Simulation summary

[r²SCAN] amorphous Ga-Zn oxide (Ga:Zn = 1:5), O atom (bonded to 1 Ga and 3 Zn; to 1 Ga and 2 Zn without the defect; 3.72 Å from the defect) at interstitial H (charge -1; as a hydroxyl; nearest metals Zn at 2.4 Å, Zn at 2.5 Å, Zn at 2.6 Å, Zn at 2.6 Å and Zn at 2.8 Å) (remark: not checked against measurements; a learned potential made the glass; it may ionize in a larger cell; metals trap two of the electrons, and in HSE06 such forms are almost never as stable as charge +1; includes a lasting rearrangement of the glass; without the cell's charged background, about 0.2 eV higher per unit of positive charge; with the core hole its sign may differ): initial-state ΔBE(O 1s) vs. the O mean in the defect-free film = 0.34 eV, initial-state O 1s core-level shift (CLS) from the same atom's binding energy in the pristine structure = 0.73 eV
[r²SCAN] amorphous indium gallium zinc oxide with an atomic ratio of In:Ga:Zn = 2:3:1, O atom (bonded to 1 In and 2 Ga; to 2 In and 2 Ga without the defect; 3.36 Å from the defect) at an O vacancy (charge +2; the missing O was bonded to 2 In and 2 Ga; nearest metals Ga at 2.2 Å, In at 2.4 Å, In at 2.5 Å, Ga at 3.0 Å and Ga at 3.3 Å) (remark: not checked against measurements; a learned potential made the glass; without the cell's charged background, about 0.2 eV higher per unit of positive charge; with the core hole its sign may differ): initial-state ΔBE(O 1s) vs. the O mean in the defect-free film = 0.81 eV, initial-state O 1s core-level shift (CLS) from the same atom's binding energy in the pristine structure = 0.04 eV
[r²SCAN] InGaZnO₄ quenched into the amorphous state at 3 K ps⁻¹, O atom (bonded to 1 In, 1 Ga and 1 Zn; to 2 In, 1 Ga and 1 Zn without the defect; 2.83 Å from the defect) at an O vacancy (charge 0; the missing O was bonded to 1 In, 1 Ga and 1 Zn; nearest metals Zn at 1.5 Å, In at 1.6 Å, Ga at 2.6 Å, Ga at 3.3 Å and In at 3.7 Å) (remark: not checked against measurements; a learned potential made the glass; with the core hole its sign may differ): initial-state ΔBE(O 1s) vs. the O mean in the defect-free film = -0.45 eV, initial-state O 1s core-level shift (CLS) from the same atom's binding energy in the pristine structure = 0.06 eV
[r²SCAN] a-GaZnO (Ga:Zn = 1:2), O atom (bonded to 3 Ga; 3.63 Å from the defect) at an O vacancy holding two H (charge +2; as one H on metal and a hydroxyl; the missing O was bonded to 4 Zn; nearest metals Zn at 1.8 Å, Zn at 1.9 Å, Zn at 2.1 Å, Zn at 2.4 Å and Zn at 3.4 Å) (remark: not checked against measurements; a learned potential made the glass; without the cell's charged background, about 0.2 eV higher per unit of positive charge; with the core hole its sign may differ): initial-state ΔBE(O 1s) vs. the O mean in the defect-free film = 0.36 eV, initial-state O 1s core-level shift (CLS) from the same atom's binding energy in the pristine structure = 0.01 eV
[r²SCAN] a-InGaO (In:Ga = 3:1), O atom (bonded to 2 In and 1 Ga; 2.87 Å from the defect) at interstitial H (charge -1; as H on metal; nearest metals In at 1.8 Å, In at 1.9 Å, Ga at 2.8 Å, In at 3.1 Å and In at 3.4 Å) (remark: not checked against measurements; a learned potential made the glass; usually not the lowest form at this charge; without the cell's charged background, about 0.2 eV higher per unit of positive charge; with the core hole its sign may differ): initial-state ΔBE(O 1s) vs. the O mean in the defect-free film = 0.23 eV, initial-state O 1s core-level shift (CLS) from the same atom's binding energy in the pristine structure = -0.20 eV
[r²SCAN] amorphous In-Ga-Zn oxide (In:Ga:Zn = 1:4:1), O atom (bonded to 3 Ga and 1 Zn; 3.56 Å from the defect) at an O vacancy holding two H (charge +2; as one H on metal and a hydroxyl; the missing O was bonded to 3 Ga and 1 Zn; nearest metals Ga at 1.8 Å, Ga at 2.0 Å, Ga at 2.4 Å, Zn at 2.7 Å and Ga at 3.5 Å) (remark: not checked against measurements; a learned potential made the glass; without the cell's charged background, about 0.2 eV higher per unit of positive charge; with the core hole its sign may differ): initial-state ΔBE(O 1s) vs. the O mean in the defect-free film = 0.51 eV, initial-state O 1s core-level shift (CLS) from the same atom's binding energy in the pristine structure = 0.19 eV
[r²SCAN] a-InZnO (In:Zn = 1:2), O atom (bonded to 2 In and 2 Zn; 3.10 Å from the defect) at an O vacancy (charge 0; the missing O was bonded to 2 In and 2 Zn; nearest metals In at 1.7 Å, Zn at 2.1 Å, Zn at 2.4 Å, In at 2.6 Å and Zn at 3.2 Å) (remark: not checked against measurements; a learned potential made the glass; it may ionize in a larger cell; with the core hole its sign may differ): initial-state ΔBE(O 1s) vs. the O mean in the defect-free film = -0.18 eV, initial-state O 1s core-level shift (CLS) from the same atom's binding energy in the pristine structure = -0.16 eV
[r²SCAN] a-GaZnO (Ga:Zn = 5:1), O atom (bonded to 3 Ga; 4.00 Å from the defect) at an O vacancy with one H 3.9 Å away (charge +1; as H on metal; the missing O was bonded to 3 Ga; the metals nearest to the vacant site are Ga at 1.8 Å, Ga at 2.1 Å, Ga at 2.4 Å, Ga at 2.9 Å and Ga at 3.2 Å) (remark: not checked against measurements; a learned potential made the glass; without the cell's charged background, about 0.2 eV higher per unit of positive charge; with the core hole its sign may differ): initial-state ΔBE(O 1s) vs. the O mean in the defect-free film = -0.15 eV, initial-state O 1s core-level shift (CLS) from the same atom's binding energy in the pristine structure = 0.06 eV
[r²SCAN] amorphous indium gallium zinc oxide with an atomic ratio of In:Ga:Zn = 1:3:6, O atom (of a hydroxyl; neighbours Zn at 1.98 Å (which has 4 O), Zn at 2.15 Å (5 O), In at 2.33 Å (6 O); H at 0.983 Å; 0.98 Å from the defect) at interstitial H (charge +1; as a hydroxyl; nearest metals Zn at 2.4 Å, Zn at 2.4 Å, Zn at 2.5 Å, In at 2.8 Å and Ga at 2.8 Å) (remark: not checked against measurements; a learned potential made the glass; includes a lasting rearrangement of the glass; without the cell's charged background, about 0.2 eV higher per unit of positive charge; with the core hole its sign may differ): initial-state ΔBE(O 1s) vs. the O mean in the defect-free film = 0.78 eV, initial-state O 1s core-level shift (CLS) from the same atom's binding energy in the pristine structure = 1.04 eV
[r²SCAN] a-GaZnO (Ga:Zn = 1:1), O atom (bonded to 1 Ga and 3 Zn; 3.61 Å from the defect) at an O vacancy (charge +2; the missing O was bonded to 3 Ga; nearest metals Ga at 1.8 Å, Ga at 2.2 Å, Ga at 2.5 Å, Zn at 2.9 Å and Zn at 3.8 Å) (remark: not checked against measurements; a learned potential made the glass; includes a lasting rearrangement of the glass; without the cell's charged background, about 0.2 eV higher per unit of positive charge; with the core hole its sign may differ): initial-state ΔBE(O 1s) vs. the O mean in the defect-free film = 0.11 eV, initial-state O 1s core-level shift (CLS) from the same atom's binding energy in the pristine structure = -0.18 eV
[r²SCAN] amorphous In-Ga-Zn oxide (In:Ga:Zn = 3:1:1), O atom (bonded to 2 In and 1 Zn; 3.08 Å from the defect) at an O vacancy with one H 2.8 Å away (charge -1; as H on metal; the missing O was bonded to 3 In and 1 Ga; the metals nearest to the vacant site are Ga at 1.4 Å, In at 2.0 Å, In at 2.5 Å, In at 3.6 Å and Ga at 3.9 Å) (remark: not checked against measurements; a learned potential made the glass; metals trap two of the electrons, and in HSE06 such forms are almost never as stable as charge +1; without the cell's charged background, about 0.2 eV higher per unit of positive charge; with the core hole its sign may differ): initial-state ΔBE(O 1s) vs. the O mean in the defect-free film = -0.24 eV, initial-state O 1s core-level shift (CLS) from the same atom's binding energy in the pristine structure = 0.13 eV
[r²SCAN] a-InZnO (In:Zn = 2:1), O atom (of a hydroxyl; neighbours In at 2.16 Å (which has 6 O), In at 2.17 Å (5 O), In at 2.33 Å (5 O); H at 0.990 Å; 0.99 Å from the defect) at interstitial H (charge +1; as a hydroxyl; nearest metals In at 2.6 Å, In at 2.6 Å, In at 2.7 Å, Zn at 2.8 Å and Zn at 2.9 Å) (remark: not checked against measurements; a learned potential made the glass; without the cell's charged background, about 0.2 eV higher per unit of positive charge; with the core hole its sign may differ): initial-state ΔBE(O 1s) vs. the O mean in the defect-free film = 1.25 eV, initial-state O 1s core-level shift (CLS) from the same atom's binding energy in the pristine structure = 1.71 eV
[r²SCAN] a-InGaO (In:Ga = 1:1), O atom (bonded to 3 Ga; to 1 In and 3 Ga without the defect; 1.82 Å from the defect) at an O vacancy (charge +2; the missing O was bonded to 2 In and 2 Ga; nearest metals Ga at 2.0 Å, Ga at 2.1 Å, In at 2.4 Å, In at 2.5 Å and Ga at 3.2 Å) (remark: not checked against measurements; a learned potential made the glass; without the cell's charged background, about 0.2 eV higher per unit of positive charge; with the core hole its sign may differ): initial-state ΔBE(O 1s) vs. the O mean in the defect-free film = 0.33 eV, initial-state O 1s core-level shift (CLS) from the same atom's binding energy in the pristine structure = -0.10 eV
[r²SCAN] a-InZnO (In:Zn = 1:1), O atom (bonded to 1 In and 2 Zn; 2.87 Å from the defect) at interstitial H (charge +1; as a hydroxyl; nearest metals In at 2.4 Å, Zn at 2.4 Å, In at 2.7 Å, Zn at 2.7 Å and In at 2.7 Å) (remark: not checked against measurements; a learned potential made the glass; without the cell's charged background, about 0.2 eV higher per unit of positive charge; with the core hole its sign may differ): initial-state ΔBE(O 1s) vs. the O mean in the defect-free film = -0.28 eV, initial-state O 1s core-level shift (CLS) from the same atom's binding energy in the pristine structure = 0.08 eV
[r²SCAN] amorphous indium gallium zinc oxide with an atomic ratio of In:Ga:Zn = 3:2:1, O atom (bonded to 2 In, 1 Ga and 1 Zn; 2.58 Å from the defect) at an O vacancy holding one H (charge -1; as H on metal; the missing O was bonded to 1 In, 2 Ga and 1 Zn; nearest metals Ga at 1.8 Å, In at 1.9 Å, Ga at 2.3 Å, Zn at 2.3 Å and Ga at 3.5 Å) (remark: not checked against measurements; a learned potential made the glass; metals trap two of the electrons, and in HSE06 such forms are almost never as stable as charge +1; without the cell's charged background, about 0.2 eV higher per unit of positive charge; with the core hole its sign may differ): initial-state ΔBE(O 1s) vs. the O mean in the defect-free film = 0.14 eV, initial-state O 1s core-level shift (CLS) from the same atom's binding energy in the pristine structure = -0.09 eV
[r²SCAN] a-InGaO (In:Ga = 1:5), O atom (bonded to 2 In and 1 Ga; 3.54 Å from the defect) at an O vacancy holding two H (charge +2; as one H on metal and a hydroxyl; the missing O was bonded to 1 In and 2 Ga; nearest metals Ga at 1.8 Å, Ga at 1.9 Å, In at 2.5 Å, Ga at 3.2 Å and Ga at 3.6 Å) (remark: not checked against measurements; a learned potential made the glass; without the cell's charged background, about 0.2 eV higher per unit of positive charge; with the core hole its sign may differ): initial-state ΔBE(O 1s) vs. the O mean in the defect-free film = -0.20 eV, initial-state O 1s core-level shift (CLS) from the same atom's binding energy in the pristine structure = 0.24 eV
[r²SCAN] amorphous indium gallium zinc oxide with an atomic ratio of In:Ga:Zn = 3:1:2, O atom (neighbours Ga at 1.95 Å (which has 4 O), In at 2.15 Å (5 O), In at 2.17 Å (6 O), Zn at 2.28 Å (4 O); 2.02 Å from the defect) at an O vacancy holding one H (charge -1; as H on metal; the missing O was bonded to 1 In and 2 Zn; nearest metals Zn at 1.8 Å, Zn at 2.0 Å, In at 2.1 Å, In at 3.3 Å and Ga at 3.4 Å) (remark: not checked against measurements; a learned potential made the glass; it may ionize in a larger cell; metals trap two of the electrons, and in HSE06 such forms are almost never as stable as charge +1; without the cell's charged background, about 0.2 eV higher per unit of positive charge; with the core hole its sign may differ): initial-state ΔBE(O 1s) vs. the O mean in the defect-free film = -0.01 eV, initial-state O 1s core-level shift (CLS) from the same atom's binding energy in the pristine structure = -0.81 eV
[r²SCAN] a-InZnO (In:Zn = 1:5), O atom (bonded to 4 Zn; 3.15 Å from the defect) at an O vacancy holding two H (charge +2; as one H on metal and a hydroxyl; the missing O was bonded to 2 In and 2 Zn; nearest metals Zn at 1.9 Å, Zn at 1.9 Å, In at 2.6 Å, In at 2.9 Å and Zn at 3.3 Å) (remark: not checked against measurements; a learned potential made the glass; without the cell's charged background, about 0.2 eV higher per unit of positive charge; with the core hole its sign may differ): initial-state ΔBE(O 1s) vs. the O mean in the defect-free film = -0.17 eV, initial-state O 1s core-level shift (CLS) from the same atom's binding energy in the pristine structure = -0.20 eV
[r²SCAN] non-crystalline Ga₂O₃, O atom (bonded to 3 Ga; 3.55 Å from the defect) at interstitial H (charge -1; as a hydroxyl; nearest metals Ga at 2.4 Å, Ga at 2.4 Å, Ga at 2.6 Å, Ga at 2.6 Å and Ga at 2.6 Å) (remark: not checked against measurements; a learned potential made the glass; metals trap two of the electrons; includes a lasting rearrangement of the glass; without the cell's charged background, about 0.2 eV higher per unit of positive charge; with the core hole its sign may differ): initial-state ΔBE(O 1s) vs. the O mean in the defect-free film = -0.45 eV, initial-state O 1s core-level shift (CLS) from the same atom's binding energy in the pristine structure = 0.35 eV